First-principles data

hybrid DFT (HSE06) predicts that NbCuAu7In [Cm, #8] (remark: the magnetic order is undecided) has a site magnetic moment (max.) of 0.66 μB, a magnetisation μ0M of 0.00 T and a min(E_non-FM) − EFM of -11 meV per magnetic atom. DFT (r2SCAN) gives V2In2C [P-3m1, #164] a site magnetic moment (max.) of 0.79 μB, a magnetisation μ0M of 0.00 T, a magnitude of the spin polarisation of the Fermi-level density of states of 0.00 % and a min(E_non-FM) − EFM of -30 meV per magnetic atom. DFT (r2SCAN) predicts that LaZr2N4 [Pnma] has a site magnetic moment (max.) of 0.31 μB, a magnetisation μ0M of 0.11 T, a magnitude of the spin polarisation of the Fermi-level density of states of 51 % and a min(E_non-FM) − EFM of 10 meV per magnetic atom. r2SCAN+rVV10 gives Sc4C3 [Cmmm] (remark: the magnetic order is undecided) a site magnetic moment (max.) of 0.06 μB, a magnetisation μ0M of 0.08 T and a magnitude of the spin polarisation of the Fermi-level density of states of 56 %.